ZnMg$_4$STe$_2$Se$_2$ [P1]; SCAN0 (remark: doubtful: it includes the strain energy of another functional's geometry); mixing energy relative to Mg$_4$ZnSSe$_4$ and Mg$_4$ZnSTe$_4$ in the P1 structure: 15.67 meV/atom